{"compound": "SrZn2Ge2", "space_group": "P-3m1", "method": "GGA-PBEsol", "DOS within ~0.2 eV of E_F [states/eV per atom]": 0.508, "direction-averaged ω_p [eV]": 4.789, "intraband plasma energy for polarisation parallel to the basal plane [eV]": 5.239, "c-axis Drude plasma frequency [eV]": 3.732, "mean ρ_0 × λ over crystal directions [10⁻¹⁶ Ω m²]": 13.82, "ρ_0λ within the basal plane [10⁻¹⁶ Ω m²]": 11.41}
{"compound": "Er2BiTe", "space_group": "R-3m", "system": "on the lattice of Y2BiTe", "method": "HSE", "DOS within ~0.2 eV of E_F [states/eV per atom]": 0.412, "electron spin polarization in an energy window around E_F [%]": -11.75, "largest atomic spin magnetic moment [μB]": 3.015}
{"compound": "Lu2AsBi", "space_group": "R-3m", "system": "+1.2% biaxial strain in the (0001) plane", "method": "GGA-PBEsol", "DOS within ~0.2 eV of E_F [states/eV per atom]": 0.181, "average v_F [10⁵ m/s]": 7.096, "E(ε) − E(0) [meV atom⁻¹]": 2.393, "average in-plane normal stress (+ tensile, − compressive) [GPa]": 1.297}
{"compound": "Al5Y", "space_group": "No. 123", "method": "r2SCAN+SOC", "remark": "doubtful", "DOS within ~0.2 eV of E_F [states/eV per atom]": 0.415}
{"compound": "NbPd", "space_group": "No. 123", "method": "mBEEF", "DOS within ~0.2 eV of E_F [states/eV per atom]": 0.728, "average v_F [10⁵ m/s]": 5.579}
{"compound": "WC", "space_group": "No. 63", "method": "mBEEF", "DOS within ~0.2 eV of E_F [states/eV per atom]": 0.394, "average v_F [10⁵ m/s]": 7.879}
{"compound": "Zr3NbCN3", "space_group": "No. 38", "method": "HSE12s+SOC", "remark": "doubtful: the k-mesh, or the interpolation on it, may be too coarse", "DOS within ~0.2 eV of E_F [states/eV per atom]": 0.262}
{"compound": "InGa3P3Bi", "space_group": "No. 160", "method": "rMGGAC", "DOS within ~0.2 eV of E_F [states/eV per atom]": 0.021}
{"compound": "PdGa2S4", "space_group": "No. 12", "method": "TASK", "DOS within ~0.2 eV of E_F [states/eV per atom]": 0.499}
{"compound": "rocksalt LaO", "system": "+3% (001) biaxial strain, out-of-plane dimension fixed", "method": "LAK", "DOS within ~0.2 eV of E_F [states/eV per atom]": 0.556, "average v_F [10⁵ m/s]": 6.580, "E(ε) − E(0) [meV atom⁻¹]": 25.67, "average in-plane normal stress (+ tensile, − compressive) [GPa]": 7.405}
{"compound": "Ru2CuAl3", "space_group": "P3m1", "system": "on the lattice of Ag2CuAl3", "method": "WC", "DOS within ~0.2 eV of E_F [states/eV per atom]": 0.646}
{"compound": "La2Ga3C", "space_group": "Imm2", "method": "optB88-vdW", "DOS within ~0.2 eV of E_F [states/eV per atom]": 0.467}